First-principles data

B2GP-PLYP-D3(BJ)//ωB97X-D3(BJ) gives the gas-phase ion-pair formation e⁻ + SiCpF2 → SiCpF⁺ + F⁻ + e⁻ (remark: not checked against measurements) a thermochemical reaction threshold ΔE(0 K) of 9.27 eV.
PBE0-D3(BJ)//ωB97X-D3(BJ) predicts that H-atom loss on electron ionization of gaseous AlH(OH) (products: Al(OH)⁺ + H + 2 e⁻) (remark: not checked against measurements) has a thermochemical reaction threshold ΔE(0 K) of 10.40 eV.
CCSD(T)//ωB97X-D3(BJ) gives the gas-phase ion-pair formation e⁻ + InH2(NMe3) → InH2⁻ + NMe3⁺ + e⁻ (remark: not checked against measurements) a thermochemical reaction threshold ΔE(0 K) of 7.25 eV.
r2SCAN-D4//ωB97X-D3(BJ) gives the gas-phase ion-pair formation e⁻ + MgCl(OEt) → MgCl⁻ + OEt⁺ (rearranged) + e⁻ (remark: not checked against measurements) a thermochemical reaction threshold ΔE(0 K) of 8.80 eV.
B2GP-PLYP-D3(BJ)//ωB97X-D3(BJ) predicts that the gas-phase ion-pair formation e⁻ + Ga(CF3)2 → Ga(CF3)⁺ + CF3⁻ + e⁻ (remark: not checked against measurements) has a thermochemical reaction threshold ΔE(0 K) of 7.92 eV.
B2GP-PLYP-D3(BJ)//ωB97X-D3(BJ) predicts that the gas-phase ion-pair formation e⁻ + InMe2(SH) → InMe2⁺ + SH⁻ + e⁻ (remark: not checked against measurements) has a thermochemical reaction threshold ΔE(0 K) of 7.00 eV.
ωB97M-V//ωB97X-D3(BJ) gives the process FeH(g) + e⁻ → Fe⁺(g) + H(g) + 2e⁻ (remark: not checked against measurements; unsure, as CCSD(T) disagrees; a ground state's spin is unsure) a thermochemical reaction threshold ΔE(0 K) of 10.13 eV.
B2GP-PLYP-D3(BJ)//ωB97X-D3(BJ) predicts that dissociative ionization of gaseous HfF3(NH2) to HfF3⁺ + NH2 + 2e⁻ by electron impact (remark: not checked against measurements) has a thermochemical reaction threshold ΔE(0 K) of 12.68 eV.
PBE0-D3(BJ)//ωB97X-D3(BJ) gives the gas-phase dissociative electron attachment e⁻ + MeSH → SMe + H⁻ (parent molecule: methanethiol) (remark: not checked against measurements) a thermochemical reaction threshold ΔE(0 K) of 2.96 eV.
r2SCAN-D4//ωB97X-D3(BJ) predicts that the gas-phase dissociative electron attachment e⁻ + As(SiMe3)Cl2 → AsCl2⁻ + SiMe3 (remark: not checked against measurements; a ground state's spin is unsure) has a thermochemical reaction threshold ΔE(0 K) of 0.95 eV.
PBE0-D3(BJ)//ωB97X-D3(BJ) predicts that the gas-phase dissociative electron attachment e⁻ + Nb(NMe2)5 → Nb(NMe2)4 + NMe2⁻ (remark: not checked against measurements) has a thermochemical reaction threshold ΔE(0 K) of 1.58 eV.
B2GP-PLYP-D3(BJ)//ωB97X-D3(BJ) predicts that the gas-phase dissociative ionization e⁻ + GaH(NMe2)2 → Ga(NMe2)2 + H⁺ + 2 e⁻ (remark: not checked against measurements) has a thermochemical reaction threshold ΔE(0 K) of 17.00 eV.
r2SCAN-D4//ωB97X-D3(BJ) gives the gas-phase dissociative electron attachment e⁻ + AuMe(C2H4) → Au(C2H4) + CH3⁻ (remark: not checked against measurements) a thermochemical reaction threshold ΔE(0 K) of 3.33 eV.
B2GP-PLYP-D3(BJ)//ωB97X-D3(BJ) gives the gas-phase ion-pair formation e⁻ + AcOMe → CH3CO⁺ + OCH3⁻ + e⁻ (parent molecule: methyl acetate) (remark: not checked against measurements) a thermochemical reaction threshold ΔE(0 K) of 9.61 eV.
B2GP-PLYP-D3(BJ)//ωB97X-D3(BJ) predicts that the gas-phase DEA reaction TeF3 + e⁻ → TeF2 + F⁻ (remark: not checked against measurements) has a thermochemical reaction threshold ΔE(0 K) of -0.12 eV.
CCSD(T)//ωB97X-D3(BJ) gives the gas-phase dissociative ionization e⁻ + nPrNH2 → CH3CH2CHNH2 + H⁺ + 2 e⁻ (parent molecule: propylamine) a thermochemical reaction threshold ΔE(0 K) of 17.51 eV.
B2GP-PLYP-D3(BJ)//ωB97X-D3(BJ) predicts that dissociative ionization of gaseous TiCl3(NSi2H6) to TiCl3⁺ + NSi2H6 + 2e⁻ by electron impact (remark: not checked against measurements) has a thermochemical reaction threshold ΔE(0 K) of 12.88 eV.
CCSD(T)//ωB97X-D3(BJ) predicts that O-atom loss on electron ionization of gaseous ReO2Cl2 (products: ReOCl2⁺ + O + 2 e⁻) (remark: not checked against measurements; some of this molecule's thresholds have a large triples correction; a ground state's spin is unsure) has a thermochemical reaction threshold ΔE(0 K) of 14.75 eV.
B2GP-PLYP-D3(BJ)//ωB97X-D3(BJ) predicts that the gas-phase dissociative electron attachment e⁻ + SnMe(OMe)2 → SnMe(OMe) + OCH3⁻ (remark: not checked against measurements) has a thermochemical reaction threshold ΔE(0 K) of 0.29 eV.
B2GP-PLYP-D3(BJ)//ωB97X-D3(BJ) gives the gas-phase DEA reaction SiF(NH3) + e⁻ → Si(NH3) + F⁻ (remark: not checked against measurements) a thermochemical reaction threshold ΔE(0 K) of 2.51 eV.
PBE0-D3(BJ)//ωB97X-D3(BJ) gives the gas-phase ion-pair formation e⁻ + Nb(NtBu)(OH)3 → Nb(NtBu)(OH)2⁺ + OH⁻ + e⁻ (remark: not checked against measurements) a thermochemical reaction threshold ΔE(0 K) of 10.06 eV.
ωB97M-V//ωB97X-D3(BJ) predicts that the reaction SiH(NSi2H6)(g) + e⁻ → Si(NSi2H6)⁻(g) + H(g) (remark: not checked against measurements) has a thermochemical reaction threshold ΔE(0 K) of 2.46 eV.
r2SCAN-D4//ωB97X-D3(BJ) gives the gas-phase dissociative ionization e⁻ + SiMe2Br2 → SiMe2Br + Br⁺ + 2 e⁻ (remark: not checked against measurements) a thermochemical reaction threshold ΔE(0 K) of 15.88 eV.
r2SCAN-D4//ωB97X-D3(BJ) predicts that the gas-phase EI fragmentation pathway TaH2Cl + e⁻ → TaH2 + Cl⁺ + 2e⁻ (remark: not checked against measurements; a ground state's spin is unsure) has a thermochemical reaction threshold ΔE(0 K) of 18.30 eV.